Calculated properties

1. Ga₆IrTeSe (P6̄2c): MACE-MPA-0 (machine-learned potential) energy of formation -0.2 eV/atom
2. In₃B₃N₄P₂ (P3m1): PET-MAD-S 1.6 (machine-learned potential) (remark: doubtful: it includes the strain energy of another functional's geometry) energy of formation 0.1 eV/atom
3. ordered Cs₁.₅Rb₀.₅Se (P4̄m2): optB88-vdW energy of formation -1.2 eV/atom
4. Ca2LaInS4 (Imma), Imma order with 62% unlike pairs: TM (remark: doubtful: it includes the strain energy of another functional's geometry) energy of formation -1.8 eV/atom
5. PbHg3S2Se2 (Pmm2), Amm2 order: r²SCAN energy of formation -0.2 eV/atom
6. Ge₂Si (I4/mmm), input structure in space group I4/mmm: r²SCAN energy of formation 0.5 eV/atom
7. YSeH (P6̄m2): SCAN energy of formation -1.7 eV/atom
8. Ca₂Ni₆SiC (R3̄m): r²SCAN energy of formation -0.3 eV/atom